Formula & Space group & System & Method & Remark & Result \\
\hline
Ga$_{2}$MgTe$_{2}$Se$_{2}$ & C2 & - & r2SCAN and r2SCAN+rVV10 & signs depend on the cell's orientation & clamped-ion electro-optic coefficient r$_{12}$ 3.94 pm/V; clamped-ion electro-optic coefficient r$_{43}$ -3.38 pm/V; clamped-ion electro-optic coefficient r$_{61}$ 3.95 pm/V; clamped-ion electro-optic coefficient r$_{32}$ -3.48 pm/V; clamped-ion electro-optic coefficient r$_{52}$ 0.64 pm/V; clamped-ion electro-optic coefficient r$_{41}$ 0.68 pm/V \\
TiAsO$_{4}$F & C2/c & - & r2SCAN meta-GGA & - & highest phonon frequency ω$_{max}$ 991 1/cm; highest zone-center longitudinal optical phonon frequency 990 1/cm; mean vibrational frequency 401 1/cm; Debye temperature Θ$_{D}$ based on the mean phonon frequency ⟨ω⟩ 770 K; widest phononic band gap 201 1/cm; zero-point vibrational energy (ZPVE) 74.6 meV per atom \\
SnAuY & P6$_{3}$mc & - & r2SCAN meta-GGA & without LO-TO splitting & highest phonon wavenumber at q = 0 (without LO–TO splitting) 182 1/cm \\
Ta3Al2C & P4132 & - & r2SCAN meta-GGA & - & phonon free energy F$_{ph}$(50 K) 51 meV per atom; phonon free energy F$_{ph}$(100 K) 49 meV per atom; phonon free energy F$_{ph}$(200 K) 36 meV per atom; phonon free energy F$_{ph}$(298 K) 14 meV per atom; phonon free energy F$_{ph}$(600 K) -91 meV per atom; phonon free energy F$_{ph}$(1000 K) -288 meV per atom \\
scandium formate (Sc(HCO$_{2}$)$_{3}$) & R$\bar{3}$c & - & r2SCAN+rVV10 & - & square root of the c-axis mean-square displacement (MSD) of Sc at 298 K 0.088 Å; square root of the mean-square displacement (MSD) of Sc along an axis normal to c at 298 K 0.140 Å; square root of the c-axis mean-square displacement (MSD) of H at 298 K 0.188 Å; square root of the mean-square displacement (MSD) of H along an axis normal to c at 298 K 0.222 Å; square root of the c-axis mean-square displacement (MSD) of C at 298 K 0.118 Å; square root of the mean-square displacement (MSD) of C along an axis normal to c at 298 K 0.143 Å \\
CuCoFeF6 & P42nm & - & r2SCAN+U & - & highest phonon frequency ω$_{max}$ 524 1/cm; highest zone-center longitudinal optical phonon frequency 510 1/cm; mean vibrational frequency 255 1/cm; Debye temperature Θ$_{D}$ based on the mean phonon frequency ⟨ω⟩ 490 K; widest phononic band gap 0 1/cm; zero-point vibrational energy (ZPVE) 47.5 meV per atom \\
Zn$_{2}$MnP$_{2}$O$_{8}$ & P2$_{1}$/c & at 600 K & r2SCAN+U & - & 3rd-order/2nd-order force ratio in percent for thermal displacements with classical statistics 19; percentage of the inverse lifetime of heat-carrying phonons due to four-phonon collisions 36; coherence contribution to lattice thermal conductivity in percent 48 \\
tetragonal thallium indium diselenide & I4/mcm & at 300 K & r2SCAN+rVV10 & - & v$_{median}$ of heat carriers along the axis of largest κ 1.5 km s⁻¹; κ-weighted median phonon lifetime for transport along the most conductive direction 2.1 ps \\
Zn2TiO4 & Fd-3m & - & r2SCAN meta-GGA & - & Zn-projected ⟨ω$_{ph}$⟩ 175 1/cm; Ti-projected ⟨ω$_{ph}$⟩ 364 1/cm; O-projected ⟨ω$_{ph}$⟩ 415 1/cm \\
CsNaTiO3 & Cmcm & at 300 K & r2SCAN meta-GGA & - & lattice thermal conductivity along the a axis within a single 100 nm grain 2.9 W/m-K; κ$_{L}$ along b in a single 100 nm grain 1.4 W/m-K; c-axis κ$_{ph}$ within one 100 nm crystallite 6.2 W/m-K \\
cryolite-type sodium hexafluoromanganate(III) & - & - & r2SCAN+U and HSE06 & - & ε$_{s}$ 7 \\
Mg$_{2}$P$_{2}$Se$_{6}$ & R$\bar{3}$ & - & r2SCAN and r2SCAN+rVV10 & - & maximum polar LO phonon wavenumber 457 1/cm \\